DFT results

We ran DFT-PBEsol on Hg2Cd4TeSSe4 (space group Cm) and found that its volume per atom is 28.7 A^3/atom.
When TiTaNbIr (space group F-43m) is calculated with PBEsol+DMFT, the largest persistent d-electron local moment in the paramagnet is 0.163 μB, the largest instantaneous d-shell moment m_inst is 1.727 μB and the quasiparticle mass enhancement factor m*/mb is 1.100.
We ran vdW-DF3-opt2 on CsKH2S2 (space group Pm) (remark: doubtful) and found that its hole effective mass mh* harmonically averaged over directions is 1.005 m_e.
When ZrNb2Te6 (space group P-31m) is calculated with hybrid DFT (HSE06), the calculated E_gap is 0.00 eV.